DFT results

| Formula | Space group | Case | Theory | Remark | Result |
|---|---|---|---|---|---|
| AlB2-type NbB2 | - | +1% uniaxial strain along [1-100] | WC | - | average DOS within approximately ±0.2 eV of the Fermi level 0.340 states/eV per atom; average Fermi velocity 8.115 10⁵ m/s |
| V2HfCN2 | #156 | - | WC | - | average DOS within approximately ±0.2 eV of the Fermi level 0.584 states/eV per atom |
| Si2CGe | #156 | - | DFT (PBEsol) | - | average DOS within approximately ±0.2 eV of the Fermi level 0.168 states/eV per atom |
| B1 ZnS | - | - | DFT (PBEsol) | - | average DOS within approximately ±0.2 eV of the Fermi level 0.136 states/eV per atom; total energy with respect to the P63mc structure (form 1) 270.6 meV atom⁻¹ |
| AuAg | #187 | - | MS2 | doubtful | average DOS within approximately ±0.2 eV of the Fermi level 0.296 states/eV per atom; energy per atom referenced to the CuPt-type structure 12.96 meV atom⁻¹ |
| NbVP2 | #44 | -1.5% biaxial strain in the (001) plane | DFT (PBEsol) | doubtful | average DOS within approximately ±0.2 eV of the Fermi level 0.254 states/eV per atom |
| Cu2Al3 | #71 | - | PW91 | - | average DOS within approximately ±0.2 eV of the Fermi level 0.348 states/eV per atom |
| FeO | Fm-3m | -2% biaxial strain in the (001) plane | DFT-LDA | doubtful | average DOS within approximately ±0.2 eV of the Fermi level 0.966 states/eV per atom; near-EF spin polarization -47.20 % |
| Mn3CoSi4 | #146 | -1% uniaxial strain along [0001] | vdW-DF-cx | - | average DOS within approximately ±0.2 eV of the Fermi level 0.723 states/eV per atom; near-EF spin polarization -7.11 %; largest local magnetic moment (spin contribution) 0.477 Bohr magnetons |
| ordered InP0.5Sb0.5 | #156 | - | DFT (PBEsol) | doubtful | average DOS within approximately ±0.2 eV of the Fermi level 0.057 states/eV per atom |
| CrTaS4 | P-6m2 | at 1 GPa | optB88-vdW | - | average DOS within approximately ±0.2 eV of the Fermi level 0.447 states/eV per atom |
| ordered Sn0.75Ge0.25 | #15 | -3.6% biaxial strain in the (001) plane, other dimensions held | DFT (PBEsol) | - | average DOS within approximately ±0.2 eV of the Fermi level 0.462 states/eV per atom; mean in-plane normal stress in the tension-positive convention -5.796 GPa |
| Co2Si | P63/mmc | at 6 GPa | DFT (r2SCAN) | - | average DOS within approximately ±0.2 eV of the Fermi level 0.725 states/eV per atom |
| TaMoS4 | Pm | - | r²SCAN+rVV10 | - | average DOS within approximately ±0.2 eV of the Fermi level 0.403 states/eV per atom |
| TiTaRu2 | #123 | on the lattice of TiWRu2 | WC | - | average DOS within approximately ±0.2 eV of the Fermi level 0.770 states/eV per atom; average Fermi velocity 4.210 10⁵ m/s |
| ScNbSe2Te2 | #187 | on the lattice of YNbSe2Te2 | DFT (r2SCAN) | - | average DOS within approximately ±0.2 eV of the Fermi level 0.967 states/eV per atom |